Calculated properties

HSE06 on r²SCAN geometries predicts that an O atom (bonded to 3 In and 1 Ga; 2.70 Å from the defect) at interstitial H (charge -1; as H on metal; nearest metals Ga at 1.7 Å, In at 1.9 Å, In at 2.4 Å, Ga at 2.9 Å and Ga at 3.4 Å) in non-crystalline In-Ga oxide of metal composition In:Ga = 1:2 (remark: such values missed their lab check; a learned potential made the glass; usually not the lowest form at this charge) has an oxygen-17 quadrupolar coupling C_Q of -2.14 MHz.
LAK on r²SCAN geometries gives an O atom (bonded to 3 Ga; 2.80 Å from the defect) at interstitial H (charge -1; as H on metal; nearest metals Ga at 1.6 Å, Zn at 1.9 Å, Ga at 3.0 Å, Ga at 3.2 Å and Ga at 3.2 Å) in non-crystalline Ga-Zn oxide of metal composition Ga:Zn = 5:1 (remark: such values missed their lab check; a learned potential made the glass; usually not the lowest form at this charge) an oxygen-17 quadrupolar coupling C_Q of 5.09 MHz.
HSE06 on r²SCAN geometries predicts that an O atom (bonded to 2 Ga; 3.01 Å from the defect) at interstitial H (charge -1; as H on metal; nearest metals Ga at 1.9 Å, In at 1.9 Å, Ga at 3.0 Å, Ga at 3.2 Å and Ga at 3.5 Å) in non-crystalline In-Ga oxide of metal composition In:Ga = 1:5 (remark: such values missed their lab check; a learned potential made the glass; usually not the lowest form at this charge) has an oxygen-17 quadrupolar coupling C_Q of 5.22 MHz.
r²SCAN with semicore states gives an O atom (bonded to 5 Zn at 2.00 to 2.31 Å) in amorphous Ga-Zn oxide (Ga:Zn = 1:5) (defect-free, quenched sample 5) (remark: such values missed their lab check; a learned potential made the glass) an oxygen-17 quadrupolar coupling C_Q of 4.48 MHz.